According to r²SCAN, RbKH2I4 in I422 has a volume of 37 Å³ per atom.
At the r2SCAN+rVV10 level, TiMnIrZn in F4̄3m, No. 216 shows a volume of 14 Å³ per atom.